* HfTaRu2 [Fm-3m], (110) surface: DFT (r2SCAN) workfunction 4.5 eV
* Nb2C [P-3m1], (01-12) surface: r²SCAN+rVV10 workfunction 3.7 eV
* B2 ZrZn(221) surface: DFT (LDA) workfunction 4.0 eV
* Nb6Zn7 [R-3m], (11-26) surface: DFT (r2SCAN) workfunction 4.2 eV
* YRu2CP(132) surface [Cmcm, orthorhombic]: r²SCAN+rVV10 workfunction 3.9 eV
* Pd13B2(103) surface [P-1, triclinic]: RPBE workfunction 4.9 eV
* Pd5GaP(112) surface [P4/mmm, tetragonal]: DFT (r2SCAN) workfunction 4.8 eV
* YCoGe(001) surface [P4/nmm, tetragonal], spin polarization neglected: DFT (r2SCAN) workfunction 2.9 eV
* Hf2Au [I4/mmm], (103) surface: DFT (r2SCAN) workfunction 4.1 eV
* HfCuSiAs(112) surface [P4/nmm, tetragonal]: r²SCAN+rVV10 workfunction 4.5 eV
* ErPt [Pnma], (101) surface: DFT (r2SCAN) workfunction 2.8 eV
* Tb2PtAl4Si2 [I4/mmm], (001) surface: DFT (r2SCAN) workfunction 2.6 eV
* Au2ZnAl [P4mm], (110) surface: DFT (r2SCAN) workfunction 4.8 eV
* bcc zirconium(310) surface: DFT (r2SCAN) workfunction 3.5 eV [experimental value: Zr (β (bcc), Im-3m): work function = 4 eV (polycrystal)]
* Ba2AgGa7(111) surface [P-4m2, tetragonal]: DFT (r2SCAN) workfunction 3.4 eV
* Fe5Pt(021) surface [Cmmm, orthorhombic]: DFT (r2SCAN) workfunction 3.9 eV
* InSnBi(101) surface [Pnma, orthorhombic]: r²SCAN+rVV10 workfunction 4.1 eV
* KCu4S4(10-11) surface [P-3m1, trigonal]: DFT (r2SCAN) workfunction 3.1 eV
* YTa2N4(100) surface [Pnma, orthorhombic]: DFT (r2SCAN) workfunction 2.7 eV
* cubic scandium dodecaboride(110) surface: r²SCAN+rVV10 workfunction 4.0 eV
* NiAuSn2(10-11) surface [P-3m1, trigonal], spin polarization neglected: DFT (LDA) workfunction 4.6 eV
* DyPdCd2(010) surface [Cmcm, orthorhombic]: DFT (r2SCAN) workfunction 3.4 eV
* YNiBN(111) surface [P4/nmm, tetragonal], spin polarization neglected: r²SCAN+rVV10 workfunction 3.1 eV
* GdMgPt [P-62m], (10-10) surface: DFT (r2SCAN) workfunction 3.1 eV
* LaCuI(001) surface [C2/m, monoclinic]: r²SCAN+rVV10 workfunction 4.4 eV
* Hf3SiN2(10-12) surface [P6_3/mmc, hexagonal]: DFT (r2SCAN) workfunction 3.6 eV
* GdMg2Cu(001) surface [Cmcm, orthorhombic]: DFT (r2SCAN) workfunction 3.4 eV
* CaPtGa4(100) surface [Cmcm, orthorhombic]: r²SCAN+rVV10 workfunction 4.2 eV
* LuCuGa2(010) surface [Cmcm, orthorhombic]: DFT (r2SCAN) workfunction 4.4 eV
* YRuAl [Pnma], (101) surface: r²SCAN+rVV10 workfunction 3.3 eV
* Zr2Cu2Si3 [P4/nmm], (111) surface: DFT (r2SCAN) workfunction 4.2 eV
* Sc2Ni3Ir(10-11) surface [R-3m, rhombohedral], spin polarization neglected: DFT (r2SCAN) workfunction 3.4 eV